First-principles data

With PET-OMat-S (machine-learned potential), we obtain for neutral B_i in Zn7PdCa2 in P-4m2, No. 115 (30-atom supercell, referenced to the pure elements) a defect formation enthalpy ΔHf of 1.29 eV. With B1WC, we obtain for neutral H_i in Tl2CaBr4 in P-1, No. 2 (35-site supercell) a calculated maximum gap around the Fermi energy of 3.437 eV, a total magnetic moment per cell of 1 μ_B and a maximum local spin moment of 0.088 μ_B. Calculations on Cu2GeSe2Te (010) in Imm2, No. 44 (film 11.9 angstroms in thickness) with mBEEF yield an E_vac − E_VBM of 4.73 eV. Calculations on Co_Ni in Al4NiRu3 in Pmmm, No. 47 (substitution level 1/4) with r²SCAN yield a near-Fermi-level density of states (DOS, window half-width ≈ 0.4 eV) of 0.593 states/eV per atom. Calculations on AuInAg6 in Pmm2, No. 25 with r²SCAN yield a near-Fermi-level density of states (DOS, window half-width ≈ 0.4 eV) of 0.270 states/eV per atom and an excess enthalpy over a mechanical mixture of Pmmn Ag3In and Pmmn Ag3Au of 0.279 meV atom⁻¹. Calculations on Co6U3ScGe2 in P3m1, No. 156 with GGA-PBEsol yield a near-Fermi-level density of states (DOS, window half-width ≈ 0.4 eV) of 1.282 states/eV per atom, a spin polarization near the Fermi level of 11.81 %, a maximum local spin moment of 0.695 μ_B and an excess enthalpy over a mechanical mixture of P63/mmc U2Co3Ge and P63/mmc Sc2Co3Ge of 23.11 meV atom⁻¹. With GGA-PBEsol, we obtain for Si_C (next to 2 Cr, 3 Ta and 1 Ti) in Ta3CrTi2C6 in P-1, No. 2 (substitution level 1/12) a near-Fermi-level density of states (DOS, window half-width ≈ 0.4 eV) of 0.324 states/eV per atom, a total magnetic moment per cell of 0.000 μ_B and a maximum local spin moment of 0.000 μ_B. Calculations on Sn_Bi in Bi2Sr3Se6 in R-3m, No. 166 (substitution level 1/6) with HSE06+D3(BJ) yield a calculated electronic gap between occupied and empty levels of 0.361 eV, a total magnetic moment per cell of 1 μ_B and a maximum local spin moment of 0.213 μ_B. With PET-OMat-S+D3(BJ) (machine-learned potential), we obtain for PtHgCl6 in C2/m, No. 12 an enthalpy of formation of -0.74 eV atom⁻¹. Calculations on Ga4InAs4Sb (100) in Imm2, No. 44 (film 6.2 angstroms in thickness) with GGA-PBEsol (remark: doubtful) yield a work function of 4.73 eV. With GGA-PBEsol, we obtain for ZnNiFe2N in P4/mmm, No. 123 a bulk modulus K of 197 GPa. Calculations on Rh_Mg in chalcopyrite MgSiAs2 (substitution level 1/16) with SCAN+rVV10 yield a calculated electronic gap between occupied and empty levels of 0.000 eV. With MACE-MPA-0 (machine-learned potential), we obtain for AlIn4P3SbAs in Cm, No. 8 an enthalpy of formation of -0.24 eV atom⁻¹. With r2SCAN+rVV10+SOC, we obtain for Hf6CN5 (010) in Cmmm, No. 65 (film 20.4 angstroms in thickness) a work function of 2.23 eV. Calculations on AuPd3Fe (001) in C2/c, No. 15 (film 9.0 angstroms in thickness) with r²SCAN yield a net spin moment of 0.84 μB per atom. With GGA-PBEsol, we obtain for SnPbMgS3 (11-20) in P3m1, No. 156 (film 4.0 angstroms in thickness) an E_vac − E_VBM of 5.11 eV. Calculations on Ga4PtPd3La3 in Imm2, No. 44 with PET-MAD-S 1.6 (machine-learned potential) yield a transverse elastic wave velocity in the polycrystal of 1.331 km/s and an elastic Debye temperature θD of 161.3 K. With HSE06+D3, we obtain for BiSBr in P21/m, No. 11 a mean interlayer distance of 6.205 Å. With GGA-PBEsol, we obtain for a neutral H interstitial in SrNiSi2 in R3m (32-atom cell) a near-Fermi-level density of states (DOS, window half-width ≈ 0.4 eV) of 0.322 states/eV per atom. Calculations on ZrICl in Cm with rVV10 yield a volume of 28.9 Å³ per atom. Calculations on Rh2NbCa (110) in P4/mmm, No. 123 (film 6.7 angstroms in thickness) with GGA-PBEsol yield a near-Fermi-level density of states (DOS, window half-width ≈ 0.2 eV) of 0.914 states/eV per atom. With r2SCAN+SOC, we obtain for a neutral B interstitial in HfV2P in Cmcm (24-atom cell, from the pure elements) (remark: doubtful: it includes the strain energy of another functional's geometry) a defect formation enthalpy ΔHf of -0.23 eV. With r2SCAN+D3(BJ)-ATM, we obtain for ZnCu2Sr2O2Se2 (100) in I4/mmm, No. 139 (film 6.0 angstroms in thickness) an EA of 2.95 eV. Calculations on Mo3Ta2 in P4/mmm, No. 123 with HSE yield a near-Fermi-level density of states (DOS, window half-width ≈ 0.2 eV) of 0.468 states/eV per atom.